With DFT (PBEsol), we obtain for AgAsO$_3$ (#12) (remark: doubtful: the gap is so narrow that the bands may be inverted) a conduction-band effective mass of 0.23 m_0.